AgCd3 (I4/mmm, No. 139) was studied in r²SCAN, where its ρ equals 9.30 g/cm³, its E_hull (compound itself excluded from the hull) equals 37 meV/atom, its E_coh equals 1.53 eV/atom and its DOS at the Fermi level equals 0.32 per eV per atom.